Computed values

With GGA-PBEsol, we obtain for RuAl7 (space group C2/m) (at 3 GPa) a density of states N(E) averaged over approximately EF ± 0.2 eV of 0.499 states/eV per atom.